Computed values

Compound, Symmetry, Case, Theory, Result
A15 Mo3Ge, #223, -, r2SCAN, electrical resistivity due to phonon scattering at 300 K in the direction of highest conductivity (r²SCAN plus any spin-orbit coupling correction) 15.12 μΩ-cm
antiperovskite La3InO, -, spin-orbit: if heavy, r2SCAN, "electrical resistivity due to phonon scattering at 300 K in the direction of highest conductivity (r²SCAN plus any spin-orbit coupling correction) 26.64 μΩ-cm; r2SCAN electrical resistivity anisotropy ratio (max/min, including any SOC correction) 1.00; r2SCAN Ziman electron-phonon resistivity at 77 K, SOC-corrected where applicable 4.82 μΩ-cm; phonon-limited temperature coefficient of resistivity α (300 K) 0.359 % per K; electron transport relaxation time τtr at 300 K (Drude model, r2SCAN, incl. any SOC correction) 13.0 fs; unscreened free-carrier plasma energy (r2SCAN meta-GGA, any SOC correction included) 3.75 eV"
La3Se4, I-43d, -, r2SCAN, electrical resistivity due to phonon scattering at 300 K in the direction of highest conductivity (r²SCAN plus any spin-orbit coupling correction) 355.24 μΩ-cm
γ-CuTi-type ZrAg, -, -, r2SCAN, electrical resistivity due to phonon scattering at 300 K in the direction of highest conductivity (r²SCAN plus any spin-orbit coupling correction) 15.29 μΩ-cm
full-Heusler ScNi2In, -, -, r2SCAN, electrical resistivity due to phonon scattering at 300 K in the direction of highest conductivity (r²SCAN plus any spin-orbit coupling correction) 14.40 μΩ-cm
V4AlC3 MAX phase, P63/mmc, -, r2SCAN, electrical resistivity due to phonon scattering at 300 K in the direction of highest conductivity (r²SCAN plus any spin-orbit coupling correction) 28.11 μΩ-cm
bcc Ca, -, -, r2SCAN, electrical resistivity due to phonon scattering at 300 K in the direction of highest conductivity (r²SCAN plus any spin-orbit coupling correction) 9.06 μΩ-cm
ScZr7, #187, spin-orbit: if heavy, r2SCAN, "electrical resistivity due to phonon scattering at 300 K in the direction of highest conductivity (r²SCAN plus any spin-orbit coupling correction) 41.16 μΩ-cm; r2SCAN electrical resistivity anisotropy ratio (max/min, including any SOC correction) 1.08; r2SCAN Ziman electron-phonon resistivity at 77 K, SOC-corrected where applicable 7.28 μΩ-cm; temperature coefficient of the phonon-limited resistivity at 300 K (r2SCAN, with any spin-orbit correction) 0.355 % per K; electron transport relaxation time τtr at 300 K (Drude model, r2SCAN, incl. any SOC correction) 9.8 fs; unscreened free-carrier plasma energy (r2SCAN meta-GGA, any SOC correction included) 3.44 eV"
La5Ni4Cu2In11, #65, -, r2SCAN, electrical resistivity due to phonon scattering at 300 K in the direction of highest conductivity (r²SCAN plus any spin-orbit coupling correction) 62.12 μΩ-cm
LiCu2Ga4, #123, -, r2SCAN, electrical resistivity due to phonon scattering at 300 K in the direction of highest conductivity (r²SCAN plus any spin-orbit coupling correction) 7.30 μΩ-cm
Pr2Ni, #12, spin-orbit: if heavy, r2SCAN, "electrical resistivity due to phonon scattering at 300 K in the direction of highest conductivity (r²SCAN plus any spin-orbit coupling correction) 133.93 μΩ-cm; r2SCAN electrical resistivity anisotropy ratio (max/min, including any SOC correction) 1.41; r2SCAN Ziman electron-phonon resistivity at 77 K, SOC-corrected where applicable 34.17 μΩ-cm; temperature coefficient of the phonon-limited resistivity at 300 K (r2SCAN, with any spin-orbit correction) 0.341 % per K; electron transport relaxation time τtr at 300 K (Drude model, r2SCAN, incl. any SOC correction) 4.8 fs; unscreened free-carrier plasma energy (r2SCAN meta-GGA, any SOC correction included) 2.58 eV"
Y2MgGa2, #127, -, r2SCAN, electrical resistivity due to phonon scattering at 300 K in the direction of highest conductivity (r²SCAN plus any spin-orbit coupling correction) 34.49 μΩ-cm
Ti4CuO2, #63, -, r2SCAN, electrical resistivity due to phonon scattering at 300 K in the direction of highest conductivity (r²SCAN plus any spin-orbit coupling correction) 56.56 μΩ-cm
Na3CdIn, #11, -, r2SCAN, electrical resistivity due to phonon scattering at 300 K in the direction of highest conductivity (r²SCAN plus any spin-orbit coupling correction) 17.32 μΩ-cm
BaSrCuSi, R3m, -, r2SCAN, electrical resistivity due to phonon scattering at 300 K in the direction of highest conductivity (r²SCAN plus any spin-orbit coupling correction) 33.73 μΩ-cm
ordered Zr0.5Ti0.5N, #123, -, r2SCAN, electrical resistivity due to phonon scattering at 300 K in the direction of highest conductivity (r²SCAN plus any spin-orbit coupling correction) 22.09 μΩ-cm
Zr3ZnO, Cmcm, -, r2SCAN, electrical resistivity due to phonon scattering at 300 K in the direction of highest conductivity (r²SCAN plus any spin-orbit coupling correction) 28.10 μΩ-cm
Sc8N5, #166, spin-orbit: if heavy, r2SCAN, "electrical resistivity due to phonon scattering at 300 K in the direction of highest conductivity (r²SCAN plus any spin-orbit coupling correction) 20.30 μΩ-cm; r2SCAN electrical resistivity anisotropy ratio (max/min, including any SOC correction) 2.71; r2SCAN Ziman electron-phonon resistivity at 77 K, SOC-corrected where applicable 1.24 μΩ-cm; temperature coefficient of the phonon-limited resistivity at 300 K (r2SCAN, with any spin-orbit correction) 0.464 % per K; electron transport relaxation time τtr at 300 K (Drude model, r2SCAN, incl. any SOC correction) 16.7 fs; unscreened free-carrier plasma energy (r2SCAN meta-GGA, any SOC correction included) 3.37 eV"
SrMgAg2, #33, spin-orbit: if heavy, r2SCAN, "electrical resistivity due to phonon scattering at 300 K in the direction of highest conductivity (r²SCAN plus any spin-orbit coupling correction) 17.92 μΩ-cm; r2SCAN electrical resistivity anisotropy ratio (max/min, including any SOC correction) 1.53; phonon-limited electrical resistivity at 77 K from the Ziman formula 4.46 μΩ-cm; temperature coefficient of the phonon-limited resistivity at 300 K (r2SCAN, with any spin-orbit correction) 0.348 % per K; electron transport relaxation time τtr at 300 K (Drude model, r2SCAN, incl. any SOC correction) 13.2 fs; unscreened free-carrier plasma energy (r2SCAN meta-GGA, any SOC correction included) 4.09 eV"
LaNi2Si2, #139, -, r2SCAN, electrical resistivity due to phonon scattering at 300 K in the direction of highest conductivity (r²SCAN plus any spin-orbit coupling correction) 19.10 μΩ-cm
Ti8Al, Cmcm, spin-orbit: if heavy, r2SCAN, "electrical resistivity due to phonon scattering at 300 K in the direction of highest conductivity (r²SCAN plus any spin-orbit coupling correction) 86.77 μΩ-cm; r2SCAN electrical resistivity anisotropy ratio (max/min, including any SOC correction) 2.13; r2SCAN Ziman electron-phonon resistivity at 77 K, SOC-corrected where applicable 16.26 μΩ-cm; temperature coefficient of the phonon-limited resistivity at 300 K (r2SCAN, with any spin-orbit correction) 0.371 % per K; electron transport relaxation time τtr at 300 K (Drude model, r2SCAN, incl. any SOC correction) 7.8 fs; unscreened free-carrier plasma energy (r2SCAN meta-GGA, any SOC correction included) 2.31 eV"
LiPd2In4, #123, -, r2SCAN, electrical resistivity due to phonon scattering at 300 K in the direction of highest conductivity (r²SCAN plus any spin-orbit coupling correction) 7.36 μΩ-cm
Zr4BN3, #166, spin-orbit: if heavy, r2SCAN, "electrical resistivity due to phonon scattering at 300 K in the direction of highest conductivity (r²SCAN plus any spin-orbit coupling correction) 30.97 μΩ-cm; r2SCAN electrical resistivity anisotropy ratio (max/min, including any SOC correction) 1.20; r2SCAN Ziman electron-phonon resistivity at 77 K, SOC-corrected where applicable 3.38 μΩ-cm; temperature coefficient of the phonon-limited resistivity at 300 K (r2SCAN, with any spin-orbit correction) 0.420 % per K; electron transport relaxation time τtr at 300 K (Drude model, r2SCAN, incl. any SOC correction) 6.1 fs; unscreened free-carrier plasma energy (r2SCAN meta-GGA, any SOC correction included) 4.94 eV"
Sc3As2S, #71, -, r2SCAN, electrical resistivity due to phonon scattering at 300 K in the direction of highest conductivity (r²SCAN plus any spin-orbit coupling correction) 16.36 μΩ-cm
ZrNb2Pd9, #139, -, r2SCAN, electrical resistivity due to phonon scattering at 300 K in the direction of highest conductivity (r²SCAN plus any spin-orbit coupling correction) 9.40 μΩ-cm
ScRh3Ge2, #194, -, r2SCAN, electrical resistivity due to phonon scattering at 300 K in the direction of highest conductivity (r²SCAN plus any spin-orbit coupling correction) 8.50 μΩ-cm
Y2Rh3In, #166, spin-orbit: if heavy, r2SCAN, "electrical resistivity due to phonon scattering at 300 K in the direction of highest conductivity (r²SCAN plus any spin-orbit coupling correction) 25.56 μΩ-cm; r2SCAN electrical resistivity anisotropy ratio (max/min, including any SOC correction) 2.15; r2SCAN Ziman electron-phonon resistivity at 77 K, SOC-corrected where applicable 8.34 μΩ-cm; phonon-limited temperature coefficient of resistivity α (300 K) 0.344 % per K; electron transport relaxation time τtr at 300 K (Drude model, r2SCAN, incl. any SOC correction) 8.5 fs; unscreened free-carrier plasma energy (r2SCAN meta-GGA, any SOC correction included) 3.80 eV"
Y4InN3, P63/mmc, -, r2SCAN, electrical resistivity due to phonon scattering at 300 K in the direction of highest conductivity (r²SCAN plus any spin-orbit coupling correction) 19.74 μΩ-cm
Sr4Zn3Ge, C2/m, spin-orbit: if heavy, r2SCAN, "electrical resistivity due to phonon scattering at 300 K in the direction of highest conductivity (r²SCAN plus any spin-orbit coupling correction) 36.25 μΩ-cm; r2SCAN electrical resistivity anisotropy ratio (max/min, including any SOC correction) 4.00; r2SCAN Ziman electron-phonon resistivity at 77 K, SOC-corrected where applicable 12.56 μΩ-cm; temperature coefficient of the phonon-limited resistivity at 300 K (r2SCAN, with any spin-orbit correction) 0.344 % per K; electron transport relaxation time τtr at 300 K (Drude model, r2SCAN, incl. any SOC correction) 13.8 fs; unscreened free-carrier plasma energy (r2SCAN meta-GGA, any SOC correction included) 2.42 eV"
Ba2CuGeSi2, #44, spin-orbit: if heavy, r2SCAN, "electrical resistivity due to phonon scattering at 300 K in the direction of highest conductivity (r²SCAN plus any spin-orbit coupling correction) 42.76 μΩ-cm; r2SCAN electrical resistivity anisotropy ratio (max/min, including any SOC correction) 8.15; r2SCAN Ziman electron-phonon resistivity at 77 K, SOC-corrected where applicable 16.84 μΩ-cm; temperature coefficient of the phonon-limited resistivity at 300 K (r2SCAN, with any spin-orbit correction) 0.355 % per K; electron transport relaxation time τtr at 300 K (Drude model, r2SCAN, incl. any SOC correction) 6.9 fs; unscreened free-carrier plasma energy (r2SCAN meta-GGA, any SOC correction included) 2.79 eV"
CrB-type ScSi, #63, -, r2SCAN, electrical resistivity due to phonon scattering at 300 K in the direction of highest conductivity (r²SCAN plus any spin-orbit coupling correction) 8.71 μΩ-cm
CaZn5, #191, -, r2SCAN, electrical resistivity due to phonon scattering at 300 K in the direction of highest conductivity (r²SCAN plus any spin-orbit coupling correction) 9.38 μΩ-cm